First-principles data

Sr3Au4Al4 in I-43m, no. 217 (face: (1 1 0), rich: Sr) was studied in r²SCAN, where its surface formation energy of the most stable termination of the (110) facet at the upper limit of the strontium chemical potential equals 0.75 J/m².